formula; symmetry; case; functional; remark; formation energy per atom [eV atom⁻¹]
1T-tin disulfide; -; 2D slab, 1-layer slab; r2SCAN+D3(BJ); doubtful: it includes the strain energy of another functional's geometry; -0.51
Pb₃HgSeTe₃; #38; -; DFT-LDA; -; -0.34
Sc₅AlN₆; #10; -; DFT-LDA; doubtful: it includes the strain energy of another functional's geometry; -2.21
HfSnO4; C2/m; -; r2SCAN meta-GGA; -; -2.85
W3MoSi8; Cmmm; -; r2SCAN meta-GGA; -; -0.34
KAsF₆ (potassium hexafluoroarsenate); #148; -; r2SCAN meta-GGA; -; -2.64
scheelite lanthanum niobate; -; -; DFT (PBEsol); -; -3.25
In4Al2B2SbAs7; Amm2; -; DFT (PBEsol); -; -0.06
Pd₂Au₃Sb₂Si₃; #10; -; DFT (PBE); doubtful: it includes the strain energy of another functional's geometry; -0.01
Ga₅Al₃N₃Sb₄As; #156; -; SevenNet-0 (machine-learned potential); -; -0.06
Ca₄SiI₄; #215; -; DFT-LDA; -; -1.14
RuSeTe; #31; -; r2SCAN meta-GGA; doubtful: it includes the strain energy of another functional's geometry; -0.44